First-principles data

Calculations on an O atom (bonded to 1 In, 1 Ga and 1 Zn; 3.94 Å from the defect) at an O vacancy with two H 2.2 and 4.7 Å away (charge +2; as one H on metal and a hydroxyl; the missing O was bonded to 2 In, 1 Ga and 1 Zn; the metals nearest to the vacant site are Zn at 2.0 Å, Ga at 2.1 Å, In at 2.5 Å, In at 2.9 Å and Ga at 3.2 Å) in amorphous phase of In-Ga-Zn-O with 1:2:1 cation stoichiometry with LAK on r2SCAN geometries (remark: such values missed their lab check; a learned potential made the glass) yield a NQCC C_Q for ¹⁷O of 4.41 MHz.
With r2SCAN ΔSCF, we obtain for fluorine substituting for oxygen adjacent to titanium substituting for hafnium in ordered Hf<sub>0.5</sub>Zr<sub>0.5</sub>O<sub>2</sub> (space group Pc) (polar orthorhombic phase, Hf and Zr in alternate (001) planes, charge +1, on the O site with 2 Hf at 2.04 to 2.13 Å and 1 Zr at 2.17 Å, atom: F with 1 Hf at 2.11 Å, 1 Zr at 2.27 Å, 1 Ti at 2.34 Å and 5 O at 2.45 to 2.71 Å, part of the defect) (remark: such values missed their lab check, which had only other elements) a ΔE<sub>B</sub>(F 1s) relative to F_O (q = +1) of -0.37 eV, an initial-state contribution to the F 1s core-level shift relative to substitutional F on the O site in charge state +1 of -0.31 eV and a final-state screening term in ΔE<sub>B</sub>(F 1s) relative to F_O(q = +1) of -0.06 eV.
With RPBE//r2SCAN+rVV10, we obtain for the reaction O(surface) + 2 HBr(g) → 2 Br(surface) + H2O(g) on initially bare (110)-oriented rutile SnO<sub>2</sub> after replacement of 2.3 × 10¹⁴ O atoms/cm² with 2 Br per atom removed (1.29 nm^2 surface supercell) (remark: not checked against measurements; sensitive to the slab's thickness) a mean energy of reaction for building up this coverage from zero of -1.41 eV and an interval-averaged reaction energy (coverage from 1.6/nm² to the current coverage) of -1.13 eV.
With r2SCAN+rVV10//rev-vdW-DF2, we obtain for the reaction SiCl<sub>3</sub>N(C(CH<sub>3</sub>)(NCH(CH<sub>3</sub>)<sub>2</sub>))(CH(CH<sub>3</sub>)<sub>2</sub>)* → SiCl<sub>2</sub>N(C(CH<sub>3</sub>)(NCH(CH<sub>3</sub>)<sub>2</sub>))(CH(CH<sub>3</sub>)<sub>2</sub>)* + Cl* at the Ni/Si-terminated NiSi(010) surface, with lattice constants b < a < c (remark: the same calculation in rev-vdW-DF2 missed its lab check) a transition-state energy referenced to the vapour-phase reactant of -1.02 eV.
Calculations on AlP (F-43m) with C on 3.12% of the P sites (7.6×10²⁰ cm⁻³) (periodic array of neutral dopants, at the undoped r2SCAN lattice, no spin-orbit coupling) with r²SCAN (remark: not checked against measurements) yield an rms hole–impurity matrix element times supercell volume at momentum transfer 0.57 Å⁻¹, 0.15 eV from the band edge of 34 eV Å³.
Calculations on a Hf atom (bonded to 7 O at 2.03 to 2.22 Å; 2.1 Å from the defect's centre; 6.1 Å into the amorphous HfO2 from the other interface) at an O vacancy (charge +2; 4.4 Å into the amorphous HfO2 from the interface) in a stack of all-amorphous HfO<sub>2</sub>-on-In<sub>3</sub>GaZn<sub>2</sub>O<sub>8</sub> stack with r2SCAN ΔSCF on HSE06 geometries (remark: atoms' shifts narrowly missed their lab check; one small model of the interface; includes a wider rearrangement of the stack; atoms move off their sites; the defect has rebonded away from its first site; the frozen core made Hf's shifts 21% too large in test molecules) yield a ΔE<sub>B</sub>(Hf 4f) relative to the same atom in the defect-free system of 0.38 eV.
Calculations on a C atom (bonded to 3 H and C; one of 8 alike) of intact adsorbed Ti(OiPr)4 on non-crystalline Al<sub>2</sub>O<sub>3</sub> carrying 7.2 OH per nm² of surface (0.45 nm⁻² coverage) with HSE06 ΔSCF on r2SCAN+rVV10 geometries (remark: not checked against measurements; one small patch, and a learned potential made the glass; the surface is metastable, as it has a lower form; a bond of the surface opens) yield a core-level C 1s binding-energy shift (relative to C bonded to 3 H and C in gaseous Ti(OiPr)4) of -0.02 eV.
With r²SCAN, we obtain for a Ga atom (with a share of the trapped electrons; neighbours O at 1.91, 1.92, 2.04 and 2.08 Å; nearest metal Ga at 3.00 Å; 1.52 Å from the defect) at an O vacancy (charge 0; the missing O was bonded to 3 In and 1 Ga; nearest metals Ga at 1.5 Å, In at 2.0 Å, In at 2.4 Å, In at 2.5 Å and Ga at 3.5 Å) in non-crystalline In-Ga oxide of metal composition In:Ga = 1:1 (remark: such values missed their lab check; a learned potential made the glass) a ⁷¹Ga C_Q of -18.2 MHz and a quadrupolar asymmetry of 0.47.